Computed values

crystal  symmetry  method  result
Pr₂Co₅B₂  Cmcm, No. 63  r²SCAN  mean Bader charge on praseodymium atoms 1.25 e; mean Bader charge on cobalt atoms -0.30 e; mean Bader charge on boron atoms -0.51 e
Li₆HfZr₂N₆  P3̄1m, No. 162  r²SCAN  mean Bader charge on lithium atoms 0.85 e; mean Bader charge on hafnium atoms 2.35 e; mean Bader charge on zirconium atoms 2.31 e; mean Bader charge on nitrogen atoms -2.01 e